DFT results

SiGe [Pmma], (100) surface, 9.8 Å film, hydrogen-capped; DFT-r2SCAN; ionization potential (IP): 4.68 eV
InAl<sub>2</sub>As<sub>3</sub> [P3m1, No. 156], (11-20) surface plane, 6.2 Å slab; HSE06@PBE; ionization potential (IP): 5.60 eV
α-cristobalite-like carbon dioxide [P4<sub>1</sub>2<sub>1</sub>2, No. 92], (001) surface plane, 16.9 Å slab; DFT-PBE; ionization potential (IP): 9.16 eV
Tl<sub>2</sub>As<sub>2</sub>TiS<sub>6</sub> [P-3, No. 147], (10-10) surface plane, 17.2 Å slab; PW91; ionization potential (IP): 5.37 eV